Task: estimate the r2SCAN shifted to the HSE06 gap result for CsKPtF6 (P-31c).
Answer: long-wavelength index of refraction 1.46, high-frequency dielectric constant 2.15, index of refraction at 589 nm 1.48, birefringence in the long-wavelength limit 0.008, optical birefringence at 589 nm 0.008 and constringence 55

Q: What does DFT-r2SCAN give for V₂W₅ intermetallic (C2/m)?
A: The unscreened Drude ħω_p is 6.64 eV, the smallest principal Drude plasma energy ħω_p is 6.49 eV, the plasmonic quality factor −ε1/ε2 at 633 nm is 0.04, the solar absorptivity of the opaque material is 37 %, the luminous transmittance of a 10 nm thick film is 19 % and the bandwidth of hyperbolic dispersion is 0.00 eV.

Q: What does r2SCAN+U+rVV10 give for CrOCl (Pmmn)?
A: The average volume per atom is 15.8 Å³ per atom.

Task: estimate the r2SCAN+rVV10 result for NiPdTaTe₃ (nickel palladium tantalum telluride) (P2₁/m).
Answer: average Bader volume per Ni atom 12.2 Å3, average Bader volume per Pd atom 19.0 Å3, average Bader volume per Ta atom 14.5 Å3 and average Bader volume per Te atom 32.4 Å3